Simulation summary

Formula; Symmetry; Method; Principal EFG component Vzz at the K site [×10²¹ V/m²]; EFG asymmetry (K); K quadrupolar coupling constant CQ (absolute value) [MHz]; max. NQR freq. (K) [MHz]; Principal EFG component Vzz at the Tl site [×10²¹ V/m²]; EFG asymmetry (Tl)
KTlPtF6; P-31c, trigonal; r2SCAN; 1.84; 0.00; 2.68; 1.34; 6.57; 0.00